First-principles data

At the PBEsol+D3(BJ)-ATM level, an Au atom occupying a Pt lattice site (Au_Pt) in C15 Pt₂Pu (1 in 16) shows a density of states within about 0.4 eV of the Fermi level of 2.200 states/eV per atom, a spin polarisation near the Fermi level of 81.50 %, a net spin moment of the cell of 41.86 μB and a largest spin moment on one atom of 4.987 μB.
At the r2SCAN+rVV10 level, a neutral Na vacancy (site 3 of 4) in Na5InS4 (P21/m) (40-atom cell) (remark: doubtful: the moment doesn't fit the electron count, so bands are partly filled on this k-mesh) shows a calculated widest gap near the Fermi level of 2.604 eV and a calculated gap between filled and empty levels of 0.000 eV.
At the DFT-LDA level, a Ru atom occupying a Mo lattice site (Ru_Mo) in GaMo₂C MAX phase (P6₃/mmc) (1 in 16) shows a density of states within about 0.4 eV of the Fermi level of 0.605 states/eV per atom.
At the DFT (PBEsol) level, a Mn atom occupying a Ru lattice site (Mn_Ru) in PtRu₃ (P6₃/mmc) (5.56% Mn) shows a density of states within about 0.4 eV of the Fermi level of 1.079 states/eV per atom, a spin polarisation near the Fermi level of 3.57 %, a net spin moment of the cell of 1.897 μB and a largest spin moment on one atom of 2.515 μB.
At the r2SCAN meta-GGA level, Ca₄GeSe₅ (I4) shows an energy of formation of -1.9 eV/atom.
At the rMS-RPBEl level, Mn₂TaGe (Fm-3m) shows a density of states within about 0.2 eV of the Fermi level of 0.534 states/eV per atom, a mean Fermi velocity of 2.870 10⁵ m/s, a spin polarisation near the Fermi level of -17.59 % and a largest spin moment on one atom of 2.983 μB.
At the r2SCAN meta-GGA level, the (1 1 0) NbTi surface (P4/nmm) (4.6 Å film) shows a density of states within about 0.2 eV of the Fermi level of 1.319 states/eV per atom.
According to PET-OMat-S (machine-learned potential), Y₈C₄Bi (C2/m) has an energy of formation of -0.4 eV/atom.
At the SevenNet-0 (machine-learned potential) level, a neutral Zr vacancy defect (Vac_Zr) (next to 5 N and 1 O) in Zr₅N₅O₂ (C2/m) (36-atom cell, from the pure elements) shows a defect formation energy of 5.0 eV.
According to DFT (PBEsol), a neutral Pd vacancy defect (Vac_Pd) (next to 4 Pd and 8 Zn) in Zn₂Pd₃Ti (P4/mmm) (24-atom cell) has a density of states within about 0.4 eV of the Fermi level of 0.558 states/eV per atom, a spin polarisation near the Fermi level of 1.32 %, a net spin moment of the cell of 1.581 μB and a largest spin moment on one atom of 0.336 μB.
At the DFT (PBEsol) level, Pb₂CaTe₃ (P-3m1) shows an elastic constant C13 of 33.90 GPa, an elastic constant C33 of 63.82 GPa, an elastic constant C44 of 39.17 GPa, a Poisson's ratio (Hill average) of 0.261, a longitudinal speed of sound in a polycrystal of 3.285 km/s and a transverse speed of sound in a polycrystal of 1.868 km/s.
At the HSE06 hybrid DFT level, a neutral Ga vacancy defect (Vac_Ga) in GaY₃N (Pm-3m) (40-atom cell) shows a density of states within about 0.4 eV of the Fermi level of 0.517 states/eV per atom.